First-principles data

When Ti4NbMoSi2 (Pm) is calculated with PBEsol, the atomic volume is 15.0 Å³ per atom.